Crystal	Space group	Theory	Width of hyperbolic range [eV]	Mean interband ε2 from 800 to 2500 nm
La3Pd4Ag2	C2/m	DFT-r2SCAN	0.00	36